[HSE06 + spin-orbit coupling] CdC2O2N2H6I2 (P-1), holes: Seebeck coefficient at 300 K and a carrier concentration of 1e+18 cm⁻³ = 643 μV/K, Seebeck coefficient at 300 K and a carrier concentration of 1e+19 cm⁻³ = 445 μV/K, Seebeck coefficient at 300 K and a carrier concentration of 1e+20 cm⁻³ = 246 μV/K, Seebeck coefficient at 300 K and a carrier concentration of 1e+21 cm⁻³ = 40 μV/K
[HSE06 + spin-orbit coupling] Sn4SrTe5 (Immm), holes: Seebeck coefficient at 300 K and a carrier concentration of 1e+18 cm⁻³ = 258 μV/K, Seebeck coefficient at 300 K and a carrier concentration of 1e+19 cm⁻³ = 116 μV/K, Seebeck coefficient at 300 K and a carrier concentration of 1e+20 cm⁻³ = 92 μV/K, Seebeck coefficient at 300 K and a carrier concentration of 1e+21 cm⁻³ = 26 μV/K
[r2SCAN + spin-orbit coupling] SrCuTaS4 (P21/m), holes: Seebeck coefficient at 300 K and a carrier concentration of 1e+18 cm⁻³ = 649 μV/K, Seebeck coefficient at 300 K and a carrier concentration of 1e+19 cm⁻³ = 451 μV/K, Seebeck coefficient at 300 K and a carrier concentration of 1e+20 cm⁻³ = 258 μV/K, Seebeck coefficient at 300 K and a carrier concentration of 1e+21 cm⁻³ = 102 μV/K
[HSE06 + spin-orbit coupling] HgSnSe (P3m1), electrons: Seebeck coefficient at 300 K and a carrier concentration of 1e+18 cm⁻³ = -16 μV/K, Seebeck coefficient at 300 K and a carrier concentration of 1e+19 cm⁻³ = -17 μV/K, Seebeck coefficient at 300 K and a carrier concentration of 1e+20 cm⁻³ = -23 μV/K, Seebeck coefficient at 300 K and a carrier concentration of 1e+21 cm⁻³ = -33 μV/K
[r2SCAN + spin-orbit coupling] indium oxide (Pnma), electrons (remark: The undoped crystal's own electrons and holes change the coefficient by 10 μV/K or more up to 10¹⁸ per cm³ at 900 K, and the second set's often at heavier doping and lower temperature too. Those values hang on the gap, and on giving electrons and holes the same relaxation time. r2SCAN usually makes a gap too narrow. HSE06 gives these bands a gap of 1.68 eV): Seebeck coefficient at 300 K and a carrier concentration of 1e+18 cm⁻³ = -250 μV/K, Seebeck coefficient at 300 K and a carrier concentration of 1e+19 cm⁻³ = -92 μV/K, Seebeck coefficient at 300 K and a carrier concentration of 1e+20 cm⁻³ = -25 μV/K
[HSE06 + spin-orbit coupling] Hf3GeO8 (P-43m), electrons: Seebeck coefficient at 300 K and a carrier concentration of 1e+18 cm⁻³ = -607 μV/K, Seebeck coefficient at 300 K and a carrier concentration of 1e+19 cm⁻³ = -410 μV/K, Seebeck coefficient at 300 K and a carrier concentration of 1e+20 cm⁻³ = -219 μV/K, Seebeck coefficient at 300 K and a carrier concentration of 1e+21 cm⁻³ = -74 μV/K
[r2SCAN + spin-orbit coupling] CaCu2P2 (I4/mmm), electrons (remark: The undoped crystal's own electrons and holes change the coefficient by 10 μV/K or more up to 10²¹ per cm³ at 300 K, up to 10²¹ at 600 K and up to 10²¹ at 900 K, and the second set's often at heavier doping and lower temperature too. Those values hang on the overlap, and on giving electrons and holes the same relaxation time. r2SCAN can close a real gap): Seebeck coefficient at 300 K and a carrier concentration of 1e+18 cm⁻³ = -10 μV/K, Seebeck coefficient at 300 K and a carrier concentration of 1e+19 cm⁻³ = -10 μV/K, Seebeck coefficient at 300 K and a carrier concentration of 1e+20 cm⁻³ = -11 μV/K, Seebeck coefficient at 300 K and a carrier concentration of 1e+21 cm⁻³ = -17 μV/K
[r2SCAN + spin-orbit coupling] LiPN2 (I-42d), holes: Seebeck coefficient at 300 K and a carrier concentration of 1e+18 cm⁻³ = 653 μV/K, Seebeck coefficient at 300 K and a carrier concentration of 1e+19 cm⁻³ = 455 μV/K, Seebeck coefficient at 300 K and a carrier concentration of 1e+20 cm⁻³ = 262 μV/K, Seebeck coefficient at 300 K and a carrier concentration of 1e+21 cm⁻³ = 107 μV/K